Calculated properties

Compound & Space group & Case & Method & Remark & Result \\
\hline
the reaction SiCl(CH3)2* → Si(CH3)2* + Cl* on Ir(111) & - & - & RPBE//rev-vdW-DF2 & not checked against measurements & reaction energy at infinite separation of the adsorbed species 0.00 eV \\
NH₃ on unpassivated RuAl(110) & - & associative (non-dissociative) adsorption at 1.00 nm⁻² & r2SCAN+rVV10 & this method missed its lab check & E_ads (negative for stable adsorption) -1.18 eV \\
the reaction Al(CH3CH(CH3)O)(N(CH3)2)* → Al(CH3CH(CH3)O)* + N(CH3)2* on Al-terminated γ-TiAl(110) & - & - & harmonic transition-state theory on r2SCAN+rVV10//rev-vdW-DF2 & the same calculation in rev-vdW-DF2 missed its lab check on barriers; the slab's lower magnetic state isn't used & base-10 logarithm of the forward reaction rate constant in s⁻¹ at 200 °C 1.7; base-10 logarithm of the forward reaction rate constant in s⁻¹ at 300 °C 3.9; base-10 logarithm of the forward reaction rate constant in s⁻¹ at 400 °C 5.4; log10 of the reverse rate constant in s⁻¹ at 300 °C, per site at unit coverages 8.5 \\
elementary step SiF₂I₂* → SiFI₂* + F* on the Si-terminated (011) surface of PtSi (axes b < a < c) & - & - & RPBE//rev-vdW-DF2 & a lower path, on which other bonds change too, may exist; further bonds break past the saddle; the reactant is unbound in this method, so this means little & activation energy from the adsorbed reactant 0.79 eV \\
wurtzite gallium nitride & - & N-on-Ga antisite defect, charge +1, C3v symmetry, local vibrational mode: the 3rd highest of 5, mostly of atoms other than the defect's N, in a phonon gap & HSE06 at r2SCAN's lattice & its lab check passed, but had no case like this & harmonic vibrational wavenumber 452 1/cm \\
α-quartz silica & P3₂21, no. 154 & H interstitial defect adjacent to a Ge atom occupying a Si lattice site, charge 0, spin 1/2, about C1 symmetry, nucleus: O with 2 Si at 1.61 to 1.62 Å, 2.79 Å from the atom with the most spin & HSE06 & this charge is never the stable one & isotropic hyperfine parameter a for ¹⁷O -63.8 MHz; b(¹⁷O) in A∥ = a + 2b -9.10 MHz; ¹⁷O C_Q -5.48 MHz; EFG asymmetry parameter η 0.24; spin-up minus spin-down electron count in the atom's Voronoi cell 0.083 electrons; l = 0 projected spin population in the atom's PAW sphere 0.007 electrons \\
low-density non-crystalline InGaZnO₄ (mass density 5.24 g/cm³) & - & In atom (bonded to 5 O; 3.79 Å from the defect) at an O vacancy (charge 0; the missing O was bonded to 2 Ga and 1 Zn; nearest metals Zn at 1.5 Å, Ga at 1.5 Å, Ga at 2.6 Å, In at 3.3 Å and In at 3.8 Å) & r2SCAN & such values missed their lab check, which had only other elements; a learned potential made the glass; includes a lasting rearrangement of the glass & nuclear quadrupole interaction constant C_Q(¹¹⁵In) 244 MHz; EFG asymmetry parameter η 0.55 \\
gas-phase DEA channel Lu(OH)₃ + e⁻ → Lu(OH)₂ + OH⁻ & - & - & r2SCAN-D4//ωB97X-D3(BJ) & not checked against measurements & thermodynamic energy threshold E_thr at 0 K 3.41 eV \\
polar orthorhombic ZrO₂ (space group 29) with cation-site Mg at 3.12% and compensating O vacancies on 1.56% of the O sublattice & - & (001) layer under equibiaxial strain of 0%, one Zr₃₁MgO₆₃ special quasi-random cell, domain-wall-free switching with interchange of spacer and polar sublayers & LDA & the same calculation in r2SCAN+rVV10 missed its lab check; real films switch at far lower fields & intrinsic coercive field for forward switching, from the steepest slope of the energy path 8.2 MV/cm; backward-switching intrinsic E_c, from the steepest gradient of the energy–polarization path 6.3 MV/cm \\
one nitrogen atom incorporated on the nickel sublattice of NiSi at 0.3 Å below the Ni/Si-terminated (111) face & - & shortest axis b, longest axis c, nitrogen relaxes out of the lattice site & r2SCAN+rVV10 on rescaled rev-vdW-DF2 geometries & the same calculation in rev-vdW-DF2 missed its lab check on pure metals & ΔE for host + NH₃(g) → host with N replacing one Ni + 3/2 H₂(g) + Ni(s, ferromagnetic) 1.14 eV; energy of the impurity at this site relative to the same kind of site 4.0 Å deep (negative means more stable here) -1.31 eV \\
clean tungsten (110) surface & - & reaction HfCl4 → HfCl3* + Cl* at a full inhibitor layer of hexafluoroacetylacetone (enol) (bound by Hhfac → C5HO2F6* + ½ H2; 2.0 per nm²), 1.48 nm² slab cell, gas phase at 10 Pa & transition-state theory on optB88-vdW//r2SCAN+rVV10 & not checked against measurements; an unconfirmed saddle; the product can fall back, so it assumes a further step that takes 1 s; with estimated vibrations & log10 of the site-normalized net reaction rate in s⁻¹ at 150 °C, with competing channels neglected -0.2; log10 of the site-normalized net reaction rate in s⁻¹ at 250 °C, with competing channels neglected -2.8; log10 of the site-normalized net reaction rate in s⁻¹ at 350 °C, with competing channels neglected -4.6 \\
gas-phase cleavage of the parent ion GeF(OH)⁺ into the fragment ion Ge(OH)⁺ and atomic F & - & - & ωB97M-V//ωB97X-D3(BJ) & not checked against measurements & 0 K dissociation energy 1.85 eV \\